At the r2SCAN+D3(BJ) level, an atomically thin sheet of TiVPtSe6 (Cm) (1 monolayer) shows a cleavage energy of 0.42 J/m^2.
According to HSE06, a (001)-oriented film of HfCoAl2 (thickness t ≈ 13 Å (ordered-cell indices), Sn substitution at the outermost Al sites) has an electron work function of 4.61 eV.
At the HSE06 level, a neutral tellurium-site vacancy (next to 3 Cd and 1 Zn) in ordered Cd0.75Zn0.25S0.25Te0.75 (Amm2) (periodic cell with 32 atoms) shows a theoretical largest gap near E_F of 1.596 eV and a theoretical energy separation between the highest filled and lowest empty states of 1.596 eV.
According to SevenNet-0 (machine-learned potential), the (10-11) surface of Mo3N2 (R-3m) (4.9 Å film) has a γ_surf of 1.40 J/m^2.